Computed values

Calculations on trigonal MoPbF6 in P312, no. 149 ([0001] axis strained uniaxially by +3%) with HSE06 yield a net magnetic moment μ of 0.25 μ_B/atom.
Calculations on HfTe2 in P63/mmc with RPA@r²SCAN yield a ΔEf of -0.80 eV/atom.
With r²SCAN+rVV10, we obtain for Hf3S5Se in R3 a hole effective mass (harmonic mean over directions) of 0.745 m₀.
Calculations on trigonal CrCdKBr6 in P312, no. 149 ((0001)-plane biaxial strain: +0.5%) with r2SCAN yield a net magnetic moment μ of 0.33 μ_B/atom.
Calculations on Ti5Fe in Cmmm with LDA (remark: doubtful: it includes the strain energy of another functional's geometry) yield a ΔEf of -0.13 eV/atom.
Calculations on Ru2As2TeSe in P-1 (at 4 GPa) with PET-MAD-S 1.6 (machine-learned potential) yield an atomic volume of 18.4 Å^3/atom.
With SCAN, we obtain for tetragonal SnAuNi2 in P4/mmm, no. 123 a calculated band gap Eg of 0.00 eV.
With HSE06, we obtain for trigonal Sr3Al3Ge2TaO14 in P321, no. 150 (at the lattice parameters of Sr3Ga3Ge2TaO14) a calculated lowest direct band-gap energy E_dir of 5.758 eV.
With AM05, we obtain for monoclinic HgLi2GeS3Se in Cc, no. 9 (remark: doubtful: it includes the strain energy of another functional's geometry) a total energy with respect to the Cm-ordered phase of 6.401 meV per atom.
Calculations on rhombohedral GaZn3Y4 in R-3m, no. 166 (under 2 GPa pressure) with PBEsol yield a density of states N(E) averaged over approximately EF ± 0.2 eV of 0.956 states/eV per atom.
With r2SCAN, we obtain for hexagonal AlRhPu in P-62m, no. 189 (remark: not the ground state) a net magnetic moment μ of 1.69 μ_B/atom.
With PBEsol, we obtain for tetragonal Ga7Pt2Sc in I4/mmm, no. 139 a ΔEf of -0.59 eV/atom.